[WC] Pd5Sn in Pmmn, on the lattice of Pd5Al: density of states within about 0.4 eV of the Fermi level = 0.711 states/eV per atom
[r2SCAN meta-GGA] Sn3Bi6SbAs2 in C2/m: density of states within about 0.4 eV of the Fermi level = 0.520 states/eV per atom
[r2SCAN+D3(BJ)] MoReS4 in Pmmn: density of states within about 0.4 eV of the Fermi level = 0.412 states/eV per atom, shear modulus (Hill average) = 35.57 GPa, Young's modulus (Hill average) = 86.63 GPa, Poisson's ratio (Hill average) = 0.218
[HSEsol] orthorhombic HfZr2TiN4 in Fmmm: density of states within about 0.4 eV of the Fermi level = 0.296 states/eV per atom
[DFT (PBEsol)] RhAgCu6 in Pmm2: density of states within about 0.4 eV of the Fermi level = 0.500 states/eV per atom
[TM] orthorhombic CdPtSi in Pnma, on the lattice of MgPtSi: density of states within about 0.4 eV of the Fermi level = 0.314 states/eV per atom
[HSE06 hybrid DFT] B1-molybdenum mononitride: density of states within about 0.4 eV of the Fermi level = 0.631 states/eV per atom
[DFT-LDA] monoclinic TaWO5 in C2/c, on the lattice of VWO5: density of states within about 0.4 eV of the Fermi level = 0.388 states/eV per atom